DFT results

With r²SCAN, we obtain for LaCdSnH [#129] an electrons per atom (filled shells, Sn 5s) of 1.5, a band centre from the Fermi level (filled shells, Sn 5s) of -7.87 eV, an electrons per atom (filled shells, Sn 5p) of 3.4, a band centre from the Fermi level (filled shells, Sn 5p) of -2.71 eV, an electrons per atom (filled shells, H 1s) of 1.1 and a band centre from the Fermi level (filled shells, H 1s) of -4.77 eV.
With r²SCAN, we obtain for K2CdZrO4 [#10] an energy above hull of 14 meV/atom, a cohesive energy of 4.80 eV/atom and a density of 4.82 g/cm³.
With r²SCAN, we obtain for Fe5Pd2Pt5 [#12] a site moments (Pd) of 0.23 μB.
With r²SCAN, we obtain for NbPt2 [#71] a mean Bader charge (Nb) of 1.45 e and a mean Bader charge (Pt) of -0.72 e.
With r²SCAN, we obtain for MnRhAl2 [P4/mmm] a volume of 13.4 Å³/atom.
With r2SCAN+rVV10, we obtain for C2H7N7 [Pnma] a nearest neighbours (H–N) of 1.02 Å, a nearest neighbours (C–H) of 1.09 Å, a nearest neighbours (C–N) of 1.31 Å and a nearest neighbours (N–N) of 1.31 Å.
With r2SCAN+U, we obtain for RbTl2PuF6 [#14] a nearest neighbours (Pu–F) of 2.29 Å, a nearest neighbours (Tl–F) of 2.69 Å and a nearest neighbours (Rb–F) of 2.77 Å.
With r²SCAN, we obtain for YScSn [P4/nmm] a shear modulus of 45.2 GPa, a Young's modulus of 111 GPa, a Poisson ratio of 0.23, a density of 5.27 g/cm³, a hydrostatic bulk modulus of 68.2 GPa and a universal anisotropy index of 0.62.
With r2SCAN+rVV10, we obtain for P4O6 [P21/m] an energy above hull of 191 meV/atom, a cohesive energy of 4.75 eV/atom and a density of 2.46 g/cm³. In the lab, it shows a cohesive energy of 4393.7 kJ/mol (enthalpy of atomisation at 298.15 K) and a density of 2.135 g/cm³ (294 K, dilatometry).
Calculations on Fe3Zn2 [P-1] with r²SCAN yield an elastic constant (C11) of 224 GPa, an elastic constant (C12) of 100 GPa, an elastic constant (C13) of 91.3 GPa, an elastic constant (C22) of 202 GPa, an elastic constant (C23) of 107 GPa and an elastic constant (C33) of 221 GPa.
With r²SCAN, we obtain for TlCu2O2(SeO4)2 [#12] a magnetisation of 0.052 T and a spin polarisation at Fermi level of -100 %.
With r²SCAN, we obtain for Nd5As2O10Cl [C2/m] an elastic constant (C46) of 8.2 GPa.
Calculations on Y10C3Bi4 [#139] with r2SCAN+rVV10 yield a nearest neighbours (Y–C) of 2.39 Å and a nearest neighbours (Y–Bi) of 3.21 Å.
With r2SCAN+U, we obtain for KFeMo2O8 [#15] a net moment of 0.00 μB/atom.
Calculations on Zr6Ru5Ir [#71] with r²SCAN yield a permittivity at 633 nm (ε1) of 2.1 and a permittivity at 633 nm (ε2) of 20.
With r2SCAN+rVV10, we obtain for C7H16N2O4 [#4] a hole mass (at 15° from the normal to the ab plane) of 8.1 m_e, a hole mass (at 15° from a) of 19 m_e and a hole mass (along b) of 23 m_e.
Calculations on CsAuSiS3 [#12] with r2SCAN+rVV10 yield an energy above hull of 0.0 meV/atom, a cohesive energy of 4.03 eV/atom, a density of 4.49 g/cm³ and a formation energy with spin-orbit coupling of -0.919 eV/atom.
Calculations on Ba3SrCa2W2O12 [#1] with r²SCAN yield a mean electron mass of 0.97 m_e.
Calculations on Cs2LaCu3F12 [#166] with r²SCAN yield a nearest neighbours (Cu–F) of 1.89 Å, a nearest neighbours (La–F) of 2.43 Å and a nearest neighbours (Cs–F) of 2.86 Å.
With r²SCAN, we obtain for SrRh2Zn2 [#139] an interband ε2 (0.5 eV) of 95, an interband ε2 (0.75 eV) of 47, an interband ε2 (1 eV) of 34, an interband ε2 (1.25 eV) of 21, an interband ε2 (1.5 eV) of 18 and an interband ε2 (2 eV) of 14.
With r²SCAN, we obtain for Y6Zn5Ge [#65] a nearest neighbours (Y–Zn) of 2.97 Å and a nearest neighbours (Y–Ge) of 3.06 Å.
Calculations on Li8RhO6 [#148] with r2SCAN shifted to the HSE06 gap yield a refractive index at long wavelengths of 2.11, an electronic permittivity of 4.43, a refractive index at 589 nm of 1.85, a birefringence at long wavelengths of 0.230, a birefringence at 589 nm of 1.168 and an onset of direct absorption at 1 per μm of 1.79 eV.
With r2SCAN shifted to the HSE06 gap+SOC, we obtain for LaTeCl [#129] a theoretical onset above band gap of 0.68 eV, an onset of direct absorption at 10 per μm of 2.60 eV, a direct absorption at 589 nm of 2.7 per μm and an efficiency of an ideal solar cell 0.5 μm thick by direct absorption of 16.8 %.
With r²SCAN, we obtain for FeCo2Ir [#123] a states at the Fermi level per eV per atom of its element (Fe 3d) of 0.45, a states at the Fermi level per eV per atom of its element (Co 3d) of 0.67 and a states at the Fermi level per eV per atom of its element (Ir 5d) of 0.59.